Calculated properties

Lu<sub>8</sub>CoIn<sub>3</sub> in P6<sub>3</sub>mc | r²SCAN | Lu 5d contribution to N(E<sub>F</sub>) in states per eV per Lu atom: 0.15 | Lu 4f contribution to N(E<sub>F</sub>) in states per eV per Lu atom: 0.00 | Co 3d contribution to N(E<sub>F</sub>) in states per eV per Co atom: 0.099 | In 5s contribution to N(E<sub>F</sub>) in states per eV per In atom: 0.005 | In 5p contribution to N(E<sub>F</sub>) in states per eV per In atom: 0.067
SrAg<sub>2</sub>Zn<sub>2</sub> in P4/nmm | r²SCAN | Sr 4d contribution to N(E<sub>F</sub>) in states per eV per Sr atom: 0.67 | Ag 4d contribution to N(E<sub>F</sub>) in states per eV per Ag atom: 0.038 | Zn 3d contribution to N(E<sub>F</sub>) in states per eV per Zn atom: 0.005
CaYAu2In4 in Amm2 | r²SCAN | Ca 3d contribution to N(E<sub>F</sub>) in states per eV per Ca atom: 0.22 | Y 4d contribution to N(E<sub>F</sub>) in states per eV per Y atom: 0.60 | Au 5d contribution to N(E<sub>F</sub>) in states per eV per Au atom: 0.047 | In 5s contribution to N(E<sub>F</sub>) in states per eV per In atom: 0.033 | In 5p contribution to N(E<sub>F</sub>) in states per eV per In atom: 0.18
Nb<sub>4</sub>CTe<sub>5</sub> in C2/m | r²SCAN | Nb 4d contribution to N(E<sub>F</sub>) in states per eV per Nb atom: 0.49 | C 2p contribution to N(E<sub>F</sub>) in states per eV per C atom: 0.031 | Te 5s contribution to N(E<sub>F</sub>) in states per eV per Te atom: 0.007 | Te 5p contribution to N(E<sub>F</sub>) in states per eV per Te atom: 0.17